Formula & Symmetry & System & Theory & Remark & Result \\
\hline
monoclinic Y$_2$O$_3$ & - & gold at the yttrium position (site 1 of 3), 16.7% Au substitution & r2SCAN meta-GGA & doubtful: the cells may differ in a second way, such as a distortion that only some of them made, so their differences needn't come from the stated change & mean distance from the doped site to its 7 nearest neighbours 2.515 Å; change in volume per atom 1.150 % \\
tetragonal Sr$_2$SnO$_4$ & P4$_2$/ncm & rhenium at the strontium position, site fraction 1/8 & HSE06 hybrid DFT & doubtful: the result may have an error that comes from the set-up or the analysis & mean distance from the doped site to its 7 nearest neighbours 2.528 Å \\
rhombohedral Y$_6$MoO$_{12}$ & R$\bar{3}$ & titanium at the yttrium position, site fraction 1/12 & HSE06 hybrid DFT & doubtful: a label or description may not fit the structure that was computed & mean distance from the doped site to its 7 nearest neighbours 2.271 Å \\
trigonal Mg$_6$Pd$_2$Zn & P$\bar{3}$m1 & silver at the magnesium position (next to 3 Mg, 3 Pd and 1 Zn), site fraction 1/24 & r2SCAN meta-GGA & doubtful: the cell, or its vacuum, may be too small for this result & mean distance from the doped site to its 7 nearest neighbours 2.741 Å \\
BaSiO3 & P212121 & Lu substituting for Ba, 25% Lu & r2SCAN meta-GGA & - & mean distance from the doped site to its 7 nearest neighbours 2.559 Å; change in volume per atom 1.287 % \\